Calculated properties

| Formula | System | Method | Remark | Result |
|---|---|---|---|---|
| hydroxylated (001) surface of anatase TiO2 with 4.7 terminal OH groups per nm² | surface O atom (bonded to H and Ti, and to Ti of the adsorbate; 0.3 Å above the adsorbate-free surface's top heavy atom) beside the adsorbed product of the step O-H* + TiI4 → O-TiI3* + HI, surface coverage 0.78 nm⁻² | r2SCAN ΔSCF on r2SCAN+rVV10 geometries | its lab check passed, but had no case like this; the real surface's full reconstruction is left out; the product may have lower forms | O 1s binding energy (referenced to the vacuum level of the adsorbate-free surface, calibrated to one measured line) 537.19 eV; O 1s BE shift from the substrate signal 1.54 eV; initial-state contribution to the O 1s core-level shift relative to the substrate peak 0.51 eV; final-state term of ΔEB(O 1s) relative to the substrate peak 1.03 eV |
| OH-terminated amorphous HfO2 (6.7 OH nm⁻²) | O atom (bonded to H and C, and to Hf of the surface) of intact adsorbed tBuOH, surface coverage 0.84 nm⁻² | PBEsol ΔSCF on r2SCAN+rVV10 geometries | its lab check passed, but had no case like this; one small patch, and a learned potential made the glass | O 1s binding energy (referenced to the vacuum level of the adsorbate-free surface, calibrated to one measured line) 537.92 eV; O 1s BE shift from the substrate signal 3.41 eV |
| hydroxylated wurtzite ZnO(0001), with 5.6 bridging OH per nm² | surface O atom (bonded to 2 Zn, and to Sn of the adsorbate; 0.2 Å above the adsorbate-free surface's top heavy atom) beside the adsorbed product of the step O-SnMe3* + H2O → O-SnMe2(OH)* + CH4 (earlier: SnMe4 binds at O-H and loses Me as CH4), coverage 0.92 per nm² | HSE06 ΔSCF on r2SCAN+rVV10 geometries | its lab check passed, but had no case like this; the slab has an unscreened polarization field; the slab's own field lowers the top's lines by roughly 0.2 eV against the substrate's; the product may have lower forms | O 1s binding energy (referenced to the vacuum level of the adsorbate-free surface, calibrated to one measured line) 533.09 eV; O 1s BE shift from the substrate signal -0.02 eV |
| pristine monoclinic ZrO2(-111) | surface O atom (bonded to 3 Zr, and to Al of the adsorbate; 0.5 Å below the adsorbate-free surface's top heavy atom) beside intact adsorbed AlMe2(OiPr), surface coverage 0.75 nm⁻² | r2SCAN ΔSCF on r2SCAN+rVV10 geometries | its lab check passed, but had no case like this | O 1s binding energy (referenced to the vacuum level of the adsorbate-free surface, calibrated to one measured line) 535.59 eV; O 1s BE shift from the substrate signal 0.44 eV; initial-state contribution to the O 1s core-level shift relative to the substrate peak 0.02 eV; final-state term of ΔEB(O 1s) relative to the substrate peak 0.42 eV |
| pristine tungsten (110) substrate | O atom (bonded to O) of intact adsorbed O2, surface coverage 0.88 nm⁻² | PBEsol ΔSCF on r2SCAN+rVV10 geometries | its lab check passed, but had no case like this; at best metastable, as a reacted form is lower | O 1s binding energy (referenced to the Fermi level, calibrated to one measured line) 530.46 eV |
| OH-terminated amorphous Ta2O5 (4.7 OH nm⁻²) | surface O atom (bonded to 2 Ta, and to Ti of the adsorbate; 3.2 Å below the adsorbate-free surface's top heavy atom) beside the adsorbed product of the step O-H* + O-Ti(NMe2)3* → (O)2Ti(NMe2)2* + HNMe2 (earlier: Ti(NMe2)4 binds at O-H and loses NMe2 as HNMe2), surface coverage 0.79 nm⁻² | PBEsol ΔSCF on r2SCAN+rVV10 geometries | its lab check passed, but had no case like this; one small patch, and a learned potential made the glass; the surface is metastable, as it has a lower form; the product may have lower forms | O 1s binding energy (referenced to the vacuum level of the adsorbate-free surface, calibrated to one measured line) 535.25 eV; O 1s BE shift from the substrate signal -0.09 eV |
| trimethylsilylated α-cristobalite SiO2(101) (2.4 OSiMe3/nm², 2.4 OH/nm²) | O atom (in CH2O; bonded to C, and to Si of the surface; accepting an H bond from O) of reacted HCHO (turned into C2H5O (with CH3 from the slab, on Si)), surface coverage 0.61 nm⁻² | PBEsol ΔSCF on r2SCAN+rVV10 geometries | its lab check passed, but had no case like this; one of several forms of this termination; other products may be lower | O 1s binding energy (referenced to the vacuum level of the adsorbate-free surface, calibrated to one measured line) 537.24 eV; O 1s BE shift from the substrate signal 0.02 eV |
| bare β-Si3N4(0001) | O atom (bonded to H and O, and to Si of the surface) of intact adsorbed H2O2, coverage 0.67 per nm² | HSE06 ΔSCF on r2SCAN+rVV10 geometries | its lab check passed, but had no case like this; the surface is metastable, as it has a lower form; at best metastable, as a reacted form is lower; less sure, as electrons probably drifted into a level that the hole pulls down | O 1s binding energy (referenced to the vacuum level of the adsorbate-free surface, calibrated to one measured line) 541.31 eV |
| (111) surface of TiN with a full NH overlayer where the next nitrogen layer would lie | O atom (bonded to 2 O, and to Ti of the surface) of intact adsorbed O3, surface coverage 1.08 nm⁻² | PBEsol ΔSCF on r2SCAN+rVV10 geometries | its lab check passed, but had no case like this; an idealized termination; at best metastable, as a reacted form is lower; a bond of the surface opens | O 1s binding energy (referenced to the Fermi level, calibrated to one measured line) 534.12 eV |
| Si0.5Ge0.5(100), with OH on each dimer's Si and H on its Ge, on alternate sides of the row | surface O atom (bonded to H, Si and Ge; 1.4 Å below the adsorbate-free surface's top heavy atom) beside intact adsorbed RuO4, coverage 0.82 per nm² | PBEsol ΔSCF on r2SCAN+rVV10 geometries | its lab check passed, but had no case like this; one random arrangement of the alloy; at best metastable, as a reacted form is lower; a bond of the surface opens | O 1s binding energy (referenced to the vacuum level of the adsorbate-free surface, calibrated to one measured line) 537.20 eV |
| amorphous ZrO2 between Pt(111) electrodes | O atom (bonded to 4 Zr at 2.07 to 2.43 Å; 3.7 Å into the amorphous ZrO2 from the electrode's outer plane) in a stack | PBEsol ΔSCF on r2SCAN geometries | atoms' shifts narrowly missed their lab check; one small model of the interface; the oxide's binding energies are probably too high | O 1s BE (vs. EF, calibrated to one measured line) 530.21 eV |
| pristine copper (111) substrate | O atom (in CO; bonded to C) of the adsorbed product of the step W(CO)6 → W(CO)5* + CO*, surface coverage 1.14 nm⁻² | r2SCAN ΔSCF on r2SCAN+rVV10 geometries | its lab check passed, but had no case like this; the product may have lower forms | O 1s binding energy (referenced to the Fermi level, calibrated to one measured line) 531.34 eV |
| (0001)-oriented α-Al2O3 with its surface hydroxylated to 15.3 bridging OH per nm² | O atom (in C4H10AlO4; bonded to O and Al) of the adsorbed product of the step O-AlMe(OiPr)* + O3 → O-Al(OiPr)(OOOMe)* (earlier: AlMe2(OiPr) monomer binds at O-H and loses Me as CH4), surface coverage 0.73 nm⁻² | PBEsol ΔSCF on r2SCAN+rVV10 geometries | its lab check passed, but had no case like this; the product may have lower forms | O 1s binding energy (referenced to the vacuum level of the adsorbate-free surface, calibrated to one measured line) 536.34 eV; O 1s BE shift from the substrate signal 2.00 eV |
| OH-terminated amorphous InGaZnO4 (6.9 OH nm⁻²) | surface O atom (bonded to Ga and In, and to Ta of the adsorbate; 0.4 Å below the adsorbate-free surface's top heavy atom) beside the adsorbed product of the step O-H* + O-Ta(NtBu)(NEt2)2* → (O)2Ta(NtBu)(NEt2)* + HNEt2 (earlier: Ta(NtBu)(NEt2)3 binds at O-H and loses NEt2 as HNEt2), surface coverage 0.86 nm⁻² | HSE06 ΔSCF on r2SCAN+rVV10 geometries | its lab check passed, but had no case like this; one small patch, and a learned potential made the glass; the surface is metastable, as it has a lower form; the product may have lower forms | O 1s binding energy (referenced to the vacuum level of the adsorbate-free surface, calibrated to one measured line) 535.12 eV; O 1s BE shift from the substrate signal 0.58 eV |
| pristine molybdenum (110) substrate | O atom (bonded to 3 Mo of the surface; one of 2 alike) of reacted SO2 (split into 2 × O (on Mo) and S (on Mo)), surface coverage 0.89 nm⁻² | r2SCAN ΔSCF on r2SCAN+rVV10 geometries | other products may be lower | O 1s binding energy (referenced to the Fermi level, calibrated to one measured line) 530.18 eV |
| bare β-Ga2O3(010) | surface O atom (bonded to Ga, and to Mo of the adsorbate; 1.1 Å above the adsorbate-free surface's top heavy atom) beside reacted MoO2Cl2 (split into ClMoO2 (on Ga and O) and Cl (on Ga)), coverage 0.73 per nm² | HSE06 ΔSCF on r2SCAN+rVV10 geometries | its lab check passed, but had no case like this; the surface is metastable, as it has a lower form; other products may be lower | O 1s binding energy (referenced to the vacuum level of the adsorbate-free surface, calibrated to one measured line) 536.89 eV; O 1s BE shift from the substrate signal 0.59 eV |
| AlN(10-10) with one OH on each surface Al atom and one H on each surface N atom | surface O atom (bonded to H and Al, and to Si of the adsorbate; donating an H bond to O; level with the adsorbate-free surface's top heavy atom) beside intact adsorbed SiH2Cl2, surface coverage 1.08 nm⁻² | PBEsol ΔSCF on r2SCAN+rVV10 geometries | its lab check passed, but had no case like this; the surface is metastable, as it has a lower form | O 1s binding energy (referenced to the vacuum level of the adsorbate-free surface, calibrated to one measured line) 537.62 eV |
| a-Al2O3 between two W(110) contacts (6.2 extra O/nm²) | O atom (bonded to 4 Al at 1.83 to 2.09 Å; 4.0 Å from the defect's centre; 3.8 Å into the amorphous Al2O3 from the electrode's outer plane) at an O vacancy (3.8 Å into the amorphous Al2O3 from the electrode's outer plane) in a stack | LAK ΔSCF on r2SCAN geometries | atoms' shifts narrowly missed their lab check; one small model of the interface; the stack has a lower, rebuilt form; includes a wider rearrangement of the stack; a lower structure may be missing; the oxide's binding energies are probably too high | O 1s BE (vs. EF, calibrated to one measured line) 532.65 eV |
| TiN(111)–amorphous HfO2–TiN(111) junction with O added at an areal density of 5.2 nm⁻² | O atom (bonded to 2 Hf at 2.19 to 2.29 Å and 3 Ti at 2.21 to 2.38 Å; 1.4 Å outside the electrode's outer plane) in a stack | r2SCAN ΔSCF | atoms' shifts narrowly missed their lab check; one small model of the interface; the stack has a lower, rebuilt form; the oxide's binding energies are probably too high | O 1s BE (vs. EF, calibrated to one measured line) 531.67 eV |
| a-Al2O3 between two Mo(110) contacts (6.2 extra O/nm²) | O atom (bonded to 2 Al at 1.81 to 1.84 Å and 1 Mo at 2.16 Å; 2.7 Å from the defect's centre; 1.9 Å into the amorphous Al2O3 from the electrode's outer plane) at interstitial O (1.1 Å outside the electrode's outer plane) in a stack | r2SCAN ΔSCF | atoms' shifts narrowly missed their lab check; one small model of the interface; the stack has a lower, rebuilt form; the oxide's binding energies are probably too high | O 1s BE (vs. EF, calibrated to one measured line) 530.44 eV |